{"formula": "Ag2Zn2InGaS6", "sg": "P1", "xc": "vdW-DF2", "energy of mixing from AgZnGaS3 and AgZnInS3 in the Cm structure [meV/atom]": 1.762}